Crystal; Space group; Theory; Average distance from Br to its 3 nearest neighbors [angstrom]; Average distance from I to its 3 nearest neighbors [angstrom]
Bi4 Br1 I3 O4; Pm; r²SCAN; 3.235; 3.357